Simulation summary

* 4H-silicon carbide (space group P63mc), C–O defect pair (C_{i}–O_{i}), lowest-energy configuration for each charge state: hybrid DFT (HSE06) (remark: not checked against measurements) charge-state +1 relaxation volume, Fermi level pinned to the valence band edge 18.3 Å3, charge-state +1 relaxation volume, Fermi level pinned to the conduction band edge 18.7 Å3, dE_f/dε_∥ ((001) biaxial strain, tension positive, charge state +1, EF = E_VBM) -285 meV/%, minimum ∂E_form/∂ε over orientations, uniaxial tension along [100] with lateral relaxation, charge state +1, Fermi level at Ev -161 meV/%, max. dE_f/dε over orientations (uniaxial stress ∥ [100], tensile ε > 0, q = +1, EF = E_VBM) -17 meV/%
* bixbyite yttria, interstitial Ge atom (Ge_{i}), lowest-energy state along the hop path: DFT (PBEsol) (remark: not checked against measurements) charge-state +4 relaxation volume, Fermi level pinned to the valence band edge 22.7 Å3, charge-state +4 relaxation volume, Fermi level pinned to the conduction band edge 39.1 Å3
* wurtzite aluminum nitride (space group P63mc), Hf–vacancy defect pair (Hf_{Al}–V_{Al}), lowest-energy configuration for each charge state: DFT (r2SCAN) (remark: not checked against measurements) charge-state -1 relaxation volume, Fermi level pinned to the valence band edge 9.3 Å3, charge-state -1 relaxation volume, Fermi level pinned to the conduction band edge 2.6 Å3, dE_f/dε_∥ ((001) biaxial strain, tension positive, charge state -1, EF = E_VBM) -461 meV/%, minimum ∂E_form/∂ε over orientations, uniaxial tension along [100] with lateral relaxation, charge state -1, Fermi level at Ev -173 meV/%, max. dE_f/dε over orientations (uniaxial stress ∥ [100], tensile ε > 0, q = -1, EF = E_VBM) -159 meV/%
* α-quartz silica (space group P3221), missing O atom (V_{O}), lowest-energy configuration for each charge state: DFT (r2SCAN) (remark: not checked against measurements) V_rel (q = 0) -8.4 Å3, dE_f/dε for biaxial strain in the (001) plane, tension positive, q = 0 29 meV/%, strain derivative of the defect formation energy for uniaxial stress along [100] (tensile strain positive), charge state 0, minimum over defect orientations -1 meV/%, strain derivative of the defect formation energy for uniaxial stress along [100] (tensile strain positive), charge state 0, maximum over defect orientations 38 meV/%
* monoclinic hafnia (space group P21/c), C–Si defect pair (C_{O}–Si_{Hf}), lowest-energy configuration for each charge state: DD-r2SCAN (remark: not checked against measurements) charge-state +3 relaxation volume, Fermi level pinned to the valence band edge -0.9 Å3, charge-state +3 relaxation volume, Fermi level pinned to the conduction band edge 2.8 Å3
* titanium monosilicide (TiSi) (space group Pnma), substitutional Co on the Ti site (Co_{Ti}): DFT (r2SCAN) (remark: it's magnetic in only some functionals) defect relaxation volume (192-site supercell) -4.5 Å3, minimum interatomic distance between the defect atom and Si 2.45 Å, distance of the Co defect atom from the centre of its site 0.08 Å, Bader charge of the Co defect atom 0.02 e, Co defect site moment along the supercell's total magnetic moment 1.23 μ_B
* diamond cubic Si (space group Fd-3m), interstitial C next to interstitial H, in its lowest form at each charge: DD-r2SCAN charge-state -1 relaxation volume, Fermi level pinned to the valence band edge 6.3 Å3, charge-state -1 relaxation volume, Fermi level pinned to the conduction band edge 9.0 Å3, minimum dE_f/dε over defect orientations for biaxial tensile strain in the (001) plane, q = -1, EF at the VBM -144 meV/%, (dE_f/dε_∥)_max over orientations, (001) biaxial strain, tension positive, q = -1, EF = E_VBM 131 meV/%, minimum ∂E_form/∂ε over orientations, uniaxial tension along [110] with lateral relaxation, charge state -1, Fermi level at Ev -77 meV/%, max. dE_f/dε over orientations (uniaxial stress ∥ [110], tensile ε > 0, q = -1, EF = E_VBM) 107 meV/%
* alpha-Al2O3 (space group R-3c), Zr on Al's site, in its lowest form at each charge: DD-r2SCAN (remark: not checked against measurements) charge-state -1 relaxation volume, Fermi level pinned to the valence band edge 14.5 Å3, charge-state -1 relaxation volume, Fermi level pinned to the conduction band edge 6.5 Å3
* zinc-blende GaAs (space group F-43m), interstitial O, in its lowest form at each charge: hybrid DFT (HSE06) V_rel (q = 0) 13.5 Å3, biaxial strain coefficient of the defect formation energy ((001) plane, tensile positive), lowest value over all orientations, charge state 0 -75 meV/%, maximum dE_f/dε over defect orientations for biaxial tensile strain in the (001) plane, charge state 0 -64 meV/%, strain derivative of the defect formation energy for uniaxial stress along [110] (tensile strain positive), charge state 0, minimum over defect orientations -73 meV/%, strain derivative of the defect formation energy for uniaxial stress along [110] (tensile strain positive), charge state 0, maximum over defect orientations 2 meV/%
* zinc-blende SiGe (space group F-43m), Mn on Si's site, an ordered alloy, in its lowest form at each charge: DFT (r2SCAN) (remark: not checked against measurements) charge-state -2 relaxation volume, Fermi level pinned to the valence band edge 6.9 Å3, charge-state -2 relaxation volume, Fermi level pinned to the conduction band edge 12.5 Å3, dE_f/dε_∥ ((001) biaxial strain, tension positive, charge state -2, EF = E_VBM) -47 meV/%, slope of defect formation energy vs. tensile strain, uniaxial stress along [110], charge -2, Fermi level at the valence band edge -23 meV/%
* α-beryllium oxide, substitutional Li on the Be site (Li_{Be}), lowest-energy configuration for each charge state: DD-r2SCAN (remark: not checked against measurements) charge-state +1 relaxation volume, Fermi level pinned to the valence band edge 7.1 Å3, charge-state +1 relaxation volume, Fermi level pinned to the conduction band edge 15.2 Å3, dE_f/dε_∥ ((001) biaxial strain, tension positive, charge state +1, EF = E_VBM) -153 meV/%, minimum ∂E_form/∂ε over orientations, uniaxial tension along [100] with lateral relaxation, charge state +1, Fermi level at Ev -80 meV/%, max. dE_f/dε over orientations (uniaxial stress ∥ [100], tensile ε > 0, q = +1, EF = E_VBM) -46 meV/%
* titanium disilicide (TiSi2) (space group Fddd), substitutional In on the Ti site (In_{Ti}), a < b < c axis setting: DFT (r2SCAN) defect relaxation volume (192-site supercell) 10.7 Å3, minimum interatomic distance between the defect atom and Si 2.72 Å, Bader charge of the In defect atom 0.36 e
* copper (Cu) (space group Fm-3m), substitutional In impurity (In_{Cu}): RPBE (remark: the same calculation in PBEsol missed its lab check) defect relaxation volume 10.6 Å3, dE_f/dε for biaxial strain in the (111) plane, tension positive -108 meV/%, slope of defect formation energy vs. axial tensile strain, uniaxial stress in the [100] direction -15 meV/%
* Ni2Si (space group Pnma), H migration by the interstitial mechanism, at the highest saddle for diffusion in three dimensions, H next to 3 Ni and 1 Si: DFT (r2SCAN) (remark: rough, from a coarse k-mesh) defect relaxation volume 3.9 Å3
* InGaZnO4 (space group P2/m), Sb on Ga's site, with its cations ordered, in its lowest form at each charge: DFT (r2SCAN) (remark: not checked against measurements) charge-state +2 relaxation volume, Fermi level pinned to the valence band edge 13.0 Å3, charge-state +2 relaxation volume, Fermi level pinned to the conduction band edge 19.4 Å3, dE_f/dε_∥ ((001) biaxial strain, tension positive, charge state +2, EF = E_VBM) 44 meV/%, slope of defect formation energy vs. tensile strain, uniaxial stress along [100], charge +2, Fermi level at the valence band edge -10 meV/%
* Al2Lu (space group Fd-3m), Al on Lu's site: DFT (r2SCAN) defect relaxation volume (96-site supercell) -5.7 Å3, Q_Bader(Al), antisite -0.06 e
* zincite (zinc oxide), In–vacancy defect pair (In_{Zn}–V_{Zn}), lowest-energy state along the hop path: hybrid DFT (HSE06) (remark: a rival form or path lies close; not checked against measurements) charge-state -1 relaxation volume, Fermi level pinned to the valence band edge 5.7 Å3, charge-state -1 relaxation volume, Fermi level pinned to the conduction band edge 3.2 Å3
* sphalerite (zinc sulphide), O–vacancy defect pair (O_{S}–V_{S}), lowest-energy state along the hop path: DFT (r2SCAN) (remark: not checked against measurements) charge-state +2 relaxation volume, Fermi level pinned to the valence band edge 1.9 Å3, charge-state +2 relaxation volume, Fermi level pinned to the conduction band edge 20.7 Å3
* OsAl (space group Pm-3m), Cl trapped at a vacancy of Al, Cl next to 4 Al and 3 Os, one Os atom moved from its own site to a site of Al: DFT (r2SCAN) (remark: rough, from a coarse k-mesh) defect relaxation volume 8.3 Å3
* fcc nickel, substitutional Mo impurity (Mo_{Ni}): RPBE (remark: this method missed its lab check) defect relaxation volume 4.3 Å3, dE_f/dε for biaxial strain in the (111) plane, tension positive -69 meV/%, slope of defect formation energy vs. axial tensile strain, uniaxial stress in the [100] direction -14 meV/%
* β-silicon nitride, interstitial C atom (C_{i}), lowest-energy configuration for each charge state: DD-r2SCAN (remark: not checked against measurements) V_rel (q = 0) 5.0 Å3
* face-centered cubic gold, substitutional Ta impurity (Ta_{Au}): RPBE (remark: the same calculation in PBEsol missed its lab check) defect relaxation volume -0.4 Å3, dE_f/dε for biaxial strain in the (111) plane, tension positive 2 meV/%, slope of defect formation energy vs. axial tensile strain, uniaxial stress in the [100] direction 0 meV/%
* zinc-blende GaP (space group F-43m), O on P's site next to interstitial H, in its lowest form at each charge: hybrid DFT (HSE06) (remark: not checked against measurements) charge-state +2 relaxation volume, Fermi level pinned to the valence band edge 9.9 Å3, charge-state +2 relaxation volume, Fermi level pinned to the conduction band edge 3.6 Å3, minimum dE_f/dε over defect orientations for biaxial tensile strain in the (001) plane, q = +2, EF at the VBM -88 meV/%, (dE_f/dε_∥)_max over orientations, (001) biaxial strain, tension positive, q = +2, EF = E_VBM -10 meV/%, minimum ∂E_form/∂ε over orientations, uniaxial tension along [110] with lateral relaxation, charge state +2, Fermi level at Ev -45 meV/%, max. dE_f/dε over orientations (uniaxial stress ∥ [110], tensile ε > 0, q = +2, EF = E_VBM) 29 meV/%
* CaF2-type cobalt disilicide, substitutional Ru on the Co site (Ru_{Co}): DFT (PBEsol) (remark: not checked against measurements) defect relaxation volume 7.0 Å3, dE_f/dε for biaxial strain in the (001) plane, tension positive -66 meV/%, slope of defect formation energy vs. axial tensile strain, uniaxial stress in the [100] direction -21 meV/%
* HZO (HfZrO4) (space group Pc), Al–N defect pair (Al_{Zr}–N_{O}), ordered alloy, lowest-energy configuration for each charge state: DD-r2SCAN (remark: not checked against measurements) charge-state +3 relaxation volume, Fermi level pinned to the valence band edge 1.2 Å3, charge-state +3 relaxation volume, Fermi level pinned to the conduction band edge 7.7 Å3
* B1 magnesium oxide, substitutional Au on the Mg site (Au_{Mg}), lowest-energy configuration for each charge state: hybrid DFT (HSE06) (remark: not checked against measurements) V_rel (q = 0) 10.1 Å3
* hexagonal lanthana (space group P-3m1), substitutional Bi on the La site (Bi_{La}), lowest-energy configuration for each charge state: DFT (r2SCAN) (remark: not checked against measurements) V_rel (q = 0) -0.2 Å3, dE_f/dε for biaxial strain in the (001) plane, tension positive, q = 0 14 meV/%, strain derivative of the defect formation energy under uniaxial tension along [100], charge state 0 3 meV/%
* c-boron nitride, H–H defect pair (H_{i}–H_{i}), lowest-energy configuration for each charge state: DFT (r2SCAN) (remark: not checked against measurements) V_rel (q = 0) 7.6 Å3, dE_f/dε for biaxial strain in the (001) plane, tension positive, q = 0 -293 meV/%, strain derivative of the defect formation energy for uniaxial stress along [110] (tensile strain positive), charge state 0, minimum over defect orientations -207 meV/%, strain derivative of the defect formation energy for uniaxial stress along [110] (tensile strain positive), charge state 0, maximum over defect orientations -88 meV/%
* Al2La (space group Fd-3m), La-on-Al antisite (La_{Al}): DFT (r2SCAN) defect relaxation volume (96-site supercell) 24.2 Å3, Q_Bader(La), antisite 0.35 e
* anatase TiO2 (space group I41/amd), Al on Ti's site next to N on O's site, in its lowest form at each charge: DFT (r2SCAN) (remark: the pair may not be bound; not checked against measurements) charge-state -2 relaxation volume, Fermi level pinned to the valence band edge -1.6 Å3, charge-state -2 relaxation volume, Fermi level pinned to the conduction band edge -0.5 Å3, dE_f/dε_∥ ((001) biaxial strain, tension positive, charge state -2, EF = E_VBM) -120 meV/%, minimum ∂E_form/∂ε over orientations, uniaxial tension along [100] with lateral relaxation, charge state -2, Fermi level at Ev -70 meV/%, max. dE_f/dε over orientations (uniaxial stress ∥ [100], tensile ε > 0, q = -2, EF = E_VBM) -27 meV/%
* bixbyite indium(III) oxide, Si–O defect pair (Si_{In}–O_{i}), lowest-energy configuration for each charge state: hybrid DFT (HSE06) (remark: not checked against measurements) charge-state +2 relaxation volume, Fermi level pinned to the valence band edge -2.4 Å3, charge-state +2 relaxation volume, Fermi level pinned to the conduction band edge 9.5 Å3
* rock-salt titanium nitride (space group Fm-3m), substitutional Ga on the Ti site (Ga_{Ti}): RPBE (remark: not checked against measurements) defect relaxation volume 1.1 Å3, dE_f/dε for biaxial strain in the (001) plane, tension positive -27 meV/%, slope of defect formation energy vs. axial tensile strain, uniaxial stress in the [100] direction -11 meV/%